## bare TiN(100), reaction Ru(dmbd)(CO)3 → Ru(dmbd)(CO)2* + CO* (Ru(dmbd)(CO)3 = tricarbonyl(2,3-dimethylbutadiene)ruthenium) at a full inhibitor layer of acetic acid (bound by AcOH → C2H3O2* + ½ H2; 5.6 per nm²), 1.78 nm² cell, gas at 10 Pa
transition-state theory on optB88-vdW//r2SCAN+rVV10 results
remark: not checked against measurements; from a constrained structure, not a true saddle; its electronic state is in doubt; with estimated vibrations
Arrhenius activation energy of the reaction from the adsorbed state at 250 °C: 3.28 eV
log10 of the forward rate constant from the adsorbed state (s⁻¹) at 250 °C: -19.8

## gas-phase reaction LaCp2H → LaCp2 + H
a collision-limit estimate on PBE0-D3(BJ) results
remark: not checked against measurements
upper limit of log10 k∞ (k∞ in s⁻¹) at 200 °C: -14.7
upper limit of log10 k∞ (k∞ in s⁻¹) at 300 °C: -9.4
upper limit of log10 k∞ (k∞ in s⁻¹) at 400 °C: -5.7